Computed values

[PBEsol ΔSCF on r²SCAN+rVV10 geometries] (2×1)-reconstructed Ge(100) surface with each dimer atom capped by one H, surface Ge atom (bonded to H and 2 Ge, and to In of the adsorbate; 0.2 Å above the adsorbate-free surface's top heavy atom) beside reacted InMe3 (split into C2H6In (on Ge) and CH3 (on Ge)), 0.78 nm⁻² coverage (remark: its lab check passed, but had no case like this; a 3p hole stands in for the 3d one; other products may be lower): Ge 3d5/2 binding energy (referenced to the vacuum level of the adsorbate-free surface, calibrated to one measured line) = 33.63 eV, binding energy offset of the germanium 3d5/2 photoemission peak from the substrate's own peak = -0.08 eV